Compound; Space group; Theory; Result
TaW₂MnB₄; Pmm2; DFT (r2SCAN); "mean Bader effective charge Q_B of Ta 1.34 e; mean Bader effective charge Q_B of W 0.71 e; mean Bader effective charge Q_B of Mn 0.75 e; mean Bader effective charge Q_B of B -0.88 e"
Ba₃CrS₅; P6₃/mcm; r²SCAN+rVV10; "mean Bader effective charge Q_B of Ba 1.45 e; mean Bader effective charge Q_B of Cr 1.39 e; mean Bader effective charge Q_B of S -1.15 e"
YMnRuSi2; I-4m2; DFT (r2SCAN); "mean Bader effective charge Q_B of Y 1.72 e; mean Bader effective charge Q_B of Mn 0.37 e; mean Bader effective charge Q_B of Ru -1.10 e; mean Bader effective charge Q_B of Si -0.50 e"
Ca₃Ag₄Ge₄; Immm; DFT (r2SCAN); "mean Bader effective charge Q_B of Ca 1.40 e; mean Bader effective charge Q_B of Ag -0.36 e; mean Bader effective charge Q_B of Ge -0.69 e"
LaZn3; R-3m; DFT (r2SCAN); "mean Bader effective charge Q_B of La 1.21 e; mean Bader effective charge Q_B of Zn -0.40 e"
La₂Zn₅Ga₃; Ibam; DFT (r2SCAN); "mean Bader effective charge Q_B of La 1.48 e; mean Bader effective charge Q_B of Zn -0.28 e; mean Bader effective charge Q_B of Ga -0.52 e"
Zr₂CBi; R3m; DFT (r2SCAN); "mean Bader effective charge Q_B of Zr 1.58 e; mean Bader effective charge Q_B of C -2.23 e; mean Bader effective charge Q_B of Bi -0.93 e"
Zr₂PtGa; P2₁/m; DFT (r2SCAN); "mean Bader effective charge Q_B of Zr 1.59 e; mean Bader effective charge Q_B of Pt -2.23 e; mean Bader effective charge Q_B of Ga -0.96 e"
Ba₂AgO₃; Immm; DFT (r2SCAN); "mean Bader effective charge Q_B of Ag 0.74 e; mean Bader effective charge Q_B of Ba 1.52 e; mean Bader effective charge Q_B of O -1.26 e"
Ru₂CrGe; P4/mmm; DFT (r2SCAN); "mean Bader effective charge Q_B of Ru -0.60 e; mean Bader effective charge Q_B of Cr 0.94 e; mean Bader effective charge Q_B of Ge 0.26 e"
C₆H₂₄Ba₂N₂NiO₂₄; P1̄; r²SCAN+U+rVV10; "mean Bader effective charge Q_B of Ba 1.71 e; mean Bader effective charge Q_B of Ni 1.40 e; mean Bader effective charge Q_B of C 1.13 e; mean Bader effective charge Q_B of O -1.10 e; mean Bader effective charge Q_B of N 0.89 e; mean Bader effective charge Q_B of H 0.54 e"
K2MnP2S6; P21/c; r²SCAN+rVV10; "mean Bader effective charge Q_B of K 0.85 e; mean Bader effective charge Q_B of Mn 1.28 e; mean Bader effective charge Q_B of P 1.37 e; mean Bader effective charge Q_B of S -0.95 e"
CoRhS4; P21/c; DFT (r2SCAN); "mean Bader effective charge Q_B of Co 0.75 e; mean Bader effective charge Q_B of Rh 0.54 e; mean Bader effective charge Q_B of S -0.32 e"
Mg₄Ag₂Ga₃; C2/m; DFT (r2SCAN); "mean Bader effective charge Q_B of Mg 1.53 e; mean Bader effective charge Q_B of Ag -1.33 e; mean Bader effective charge Q_B of Ga -1.16 e"
CaPdPtSi₂; I4̄m2; DFT (r2SCAN); "mean Bader effective charge Q_B of Ca 1.43 e; mean Bader effective charge Q_B of Pd -0.73 e; mean Bader effective charge Q_B of Pt -1.42 e; mean Bader effective charge Q_B of Si 0.36 e"
Gd2UO6; Immm; DFT (r2SCAN); "mean Bader effective charge Q_B of Gd 2.19 e; mean Bader effective charge Q_B of U 2.98 e; mean Bader effective charge Q_B of O -1.23 e"
Ho₅Ir₂; C2/c; DFT (r2SCAN); "mean Bader effective charge Q_B of Ho 1.14 e; mean Bader effective charge Q_B of Ir -2.86 e"
beta-TaON; P21/c; DFT (r2SCAN); "mean Bader effective charge Q_B of Ta 2.84 e; mean Bader effective charge Q_B of O -1.26 e; mean Bader effective charge Q_B of N -1.58 e"
YAl2Sn; P4/mmm; DFT (r2SCAN); "mean Bader effective charge Q_B of Y 1.40 e; mean Bader effective charge Q_B of Al -0.18 e; mean Bader effective charge Q_B of Sn -1.04 e"
CdCoP₂O₇; P1; r²SCAN+U; "mean Bader effective charge Q_B of Cd 1.44 e; mean Bader effective charge Q_B of Co 1.52 e; mean Bader effective charge Q_B of P 3.89 e; mean Bader effective charge Q_B of O -1.53 e"
TiCuSiP; P4/nmm; DFT (r2SCAN); "mean Bader effective charge Q_B of Ti 1.44 e; mean Bader effective charge Q_B of Cu 0.16 e; mean Bader effective charge Q_B of Si -0.50 e; mean Bader effective charge Q_B of P -1.10 e"
HfGeSe₄; Cmc2₁; r²SCAN+rVV10; "mean Bader effective charge Q_B of Hf 1.96 e; mean Bader effective charge Q_B of Ge 0.58 e; mean Bader effective charge Q_B of Se -0.64 e"
Rb₂MgBr₄; I4/mmm; r²SCAN+rVV10; "mean Bader effective charge Q_B of Rb 0.86 e; mean Bader effective charge Q_B of Mg 1.72 e; mean Bader effective charge Q_B of Br -0.86 e"
Cd3Al2Si3O12; Ia-3d; DFT (r2SCAN); "mean Bader effective charge Q_B of Cd 1.39 e; mean Bader effective charge Q_B of Al 2.61 e; mean Bader effective charge Q_B of Si 3.31 e; mean Bader effective charge Q_B of O -1.61 e"